O₆PbPuSr₂ (No. 14) by HSE06 → calculated least direct gap 1.99 eV
As₂CoHf₂Ir (No. 6) by r2SCAN → calculated least direct gap 0.69 eV, calculated band gap with spin-orbit coupling 0.60 eV
Bi₃GaS₆ (No. 36) by HSE06 → calculated least direct gap 2.30 eV, calculated band gap with spin-orbit coupling 1.51 eV, calculated least direct gap with spin-orbit coupling 1.63 eV
Cl₄PdS (No. 15) by HSE06 → calculated least direct gap 1.37 eV, calculated band gap with spin-orbit coupling 1.33 eV
Sr8PtSi2O14 (C2) by HSE06 → calculated least direct gap 4.09 eV, calculated band gap with spin-orbit coupling 3.95 eV, calculated least direct gap with spin-orbit coupling 4.01 eV
B₂BiCaGaO₇ (No. 35) by HSE06 → calculated least direct gap 5.16 eV, calculated band gap with spin-orbit coupling 4.29 eV, calculated least direct gap with spin-orbit coupling 4.46 eV
F₇PaTl₃ (No. 8) by r2SCAN → calculated least direct gap 0.65 eV, calculated band gap with spin-orbit coupling 0.37 eV
barium carbonate (No. 12) by HSE06 → calculated least direct gap 6.07 eV, calculated band gap with spin-orbit coupling 6.03 eV